{"compound": "orthorhombic Sr₂NiO₃", "space_group": "No. 71", "method": "DFT-HSE06", "calculated band gap [eV]": 2.73}
{"compound": "Ir5RhSi4", "space_group": "C2/m", "system": "+3.6% biaxial strain in the (001) plane, other dimensions held", "method": "DFT-r2SCAN", "mean distance to the nearest neighbour [Å]": 2.453, "shortest distance from Ir to its first shell of neighbours [Å]": 2.417, "longest distance from Ir to its first shell of neighbours [Å]": 3.058}
{"compound": "triclinic Hf₂TiSe₃S₃", "space_group": "No. 1", "system": "P = 3 GPa", "method": "r2SCAN+D3(BJ)", "calculated smallest direct gap [eV]": 0.813}
{"compound": "monoclinic In₃GaAsN₂Sb", "space_group": "No. 8", "method": "rVV10", "remark": "doubtful: it includes the strain energy of another functional's geometry", "formation energy [eV per atom]": 0.08}
{"compound": "monoclinic Ni₃Ag", "space_group": "No. 12", "method": "PBEsol+DMFT", "largest lasting moment of a d shell in the paramagnet [μB]": 0.390, "largest instantaneous moment of a d shell [μB]": 1.037, "mass enhancement of the quasiparticles": 2.702}
{"compound": "LuWO4", "space_group": "P2/c", "method": "BEEF-vdW", "density of states within about 0.4 eV of the Fermi level [states/eV per atom]": 0.470}
{"compound": "monoclinic InScAlN₃", "space_group": "No. 12", "method": "DFT-PBEsol", "mean electron effective mass [electron masses]": 0.56}
{"compound": "tetragonal LaLuCu₂O₂Se₂", "space_group": "No. 99", "system": "-2.4% [100] uniaxial strain, lateral dimensions fixed", "method": "PET-MAD-S 1.6 (machine-learned potential)", "energy relative to the unstrained cell [meV/atom]": 4.906, "uniaxial stress, positive in tension [GPa]": -4.046}
{"compound": "rhombohedral In₄GaAsSb₄", "space_group": "No. 160", "system": "P = 1.5 GPa", "method": "HISS", "remark": "doubtful", "calculated smallest direct gap [eV]": 0.304}
{"compound": "hexagonal SrPdAg₄", "space_group": "No. 187", "system": "in the SrPdCu₄ lattice", "method": "optB88-vdW", "density of states within about 0.2 eV of the Fermi level [states/eV per atom]": 0.220}
{"compound": "TiGaSi", "space_group": "Cmcm", "system": "at 3 GPa", "method": "DFT-PBEsol", "volume [Å³ per atom]": 14.4}
{"compound": "δ′-Ti2N", "space_group": "I41/amd", "system": "-1% biaxial strain in the (001) plane", "method": "DFT-r2SCAN", "density of states within about 0.2 eV of the Fermi level [states/eV per atom]": 0.398, "energy relative to the unstrained cell [meV/atom]": 3.826, "mean in-plane stress, positive in tension [GPa]": -5.071}
{"compound": "monoclinic Mg₂AlGeP", "space_group": "No. 11", "method": "DFT-r2SCAN", "density of states within about 0.2 eV of the Fermi level [states/eV per atom]": 0.097}
{"compound": "rhombohedral Ca₂LiO₂Br", "space_group": "No. 166", "method": "DFT-PBEsol", "static dielectric constant": 8.2}
{"compound": "orthorhombic La₂AsSe", "space_group": "No. 59", "method": "DFT-PBEsol", "formation energy [eV per atom]": -1.83}
{"compound": "hexagonal LiTaO₂", "space_group": "No. 194", "method": "TASK", "mean electron effective mass [electron masses]": 1.44}
{"compound": "orthorhombic VPd₂", "space_group": "No. 63", "system": "in the VCu₂ lattice", "method": "PBEsol+DMFT", "largest lasting moment of a d shell in the paramagnet [μB]": 0.468, "largest instantaneous moment of a d shell [μB]": 1.971, "mass enhancement of the quasiparticles": 1.389}
{"compound": "monoclinic CuAgAl₂Br₈", "space_group": "No. 5", "method": "DFT-PBEsol", "remark": "doubtful: it relaxed to a cell whose proportions differ from the given one's by over 8%", "volume [Å³ per atom]": 30.5}
{"compound": "trigonal TlHgInCl₆", "space_group": "No. 149", "method": "DFT-HSE06", "volume [Å³ per atom]": 31.8}
{"compound": "orthorhombic Zr₂Co₂Ag", "space_group": "No. 71", "system": "(001) biaxial strain, ε = -0.75%", "method": "PET-OMat-S (machine-learned potential)", "volume [Å³ per atom]": 16.5}
{"compound": "tetragonal Rb₂NaTeH", "space_group": "No. 123", "method": "PET-OMat-S (machine-learned potential)", "remark": "without LO-TO splitting", "highest zone-center phonon frequency [cm⁻¹]": 701}
{"compound": "orthorhombic Pd₃Cu₂Ge", "space_group": "No. 65", "system": "uniaxial strain ε = -1% along [010]", "method": "DFT-r2SCAN", "lowest optical phonon at the zone centre (negative if imaginary) [cm⁻¹]": 87.33}
{"compound": "rhombohedral PbHg₄S₄Se", "space_group": "No. 160", "method": "DFT-r2SCAN", "remark": "without LO-TO splitting", "highest zone-center phonon frequency [cm⁻¹]": 248}
{"compound": "orthorhombic Sr₂PdPtGe₆", "space_group": "No. 38", "method": "MACE-MPA-0 (machine-learned potential)", "volume [Å³ per atom]": 21.3}
{"compound": "rhombohedral Y₃O", "space_group": "No. 167", "method": "OFR2", "density of states within about 0.2 eV of the Fermi level [states/eV per atom]": 1.050}
{"compound": "cubic VCu₃", "space_group": "No. 221", "method": "SevenNet-l3i5 (machine-learned potential)", "volume [Å³ per atom]": 12.6}
{"compound": "tetragonal LaZn₃Al", "space_group": "No. 107", "method": "MACE-MPA-0 (machine-learned potential)", "formation energy [eV per atom]": -0.39}
{"compound": "tetragonal MgZn₂S₃", "space_group": "No. 115", "method": "DFT-PBEsol", "calculated smallest direct gap [eV]": 2.338}
{"compound": "hexagonal Cu₂Si", "space_group": "No. 189", "system": "in the Pd₂Si lattice", "method": "DFT-PBEsol", "density of states within about 0.2 eV of the Fermi level [states/eV per atom]": 0.427}
{"compound": "AgAlTe2", "space_group": "P-4m2", "method": "PBEsol on HSE06 bands+SOC", "electron mobility at 300 K (mean over directions) [cm²/(V s)]": 1067, "electron mobility at 300 K (in the basal plane) [cm²/(V s)]": 1063, "electron mobility at 300 K (along c) [cm²/(V s)]": 1075, "hole mobility at 300 K (mean over directions) [cm²/(V s)]": 238.0, "hole mobility at 300 K (in the basal plane) [cm²/(V s)]": 257.0, "hole mobility at 300 K (along c) [cm²/(V s)]": 199.9}
{"compound": "triclinic K₃ZnF₆", "space_group": "No. 2", "method": "DFT-r2SCAN", "lattice constant a [Å]": 5.982, "lattice constant b [Å]": 6.000, "lattice constant c [Å]": 6.248, "density [g/cm³]": 3.024, "mean distance to the nearest neighbour [Å]": 2.142, "shortest distance from F to its first shell of neighbours [Å]": 1.931}
{"compound": "tetragonal TiRh₂Pd", "space_group": "No. 123", "method": "DFT-HSE06", "calculated band gap [eV]": 0.00}